At the HSE06 on r2SCAN geometries level, a Zn atom (bonded to 4 O; to 5 O without the defect; 3.60 Å from the defect) at an O vacancy (charge +2; the missing O was bonded to 1 Ga and 2 Zn; nearest metals Zn at 2.2 Å, Zn at 2.4 Å, Ga at 2.5 Å, Ga at 2.7 Å and Ga at 2.7 Å) in InGaZnO4 (amorphous, quench rate = 270 K/ps) (remark: such values missed their lab check; a learned potential made the glass; includes a lasting rearrangement of the glass) shows a quadrupole coupling C_Q of ⁶⁷Zn of -15.8 MHz.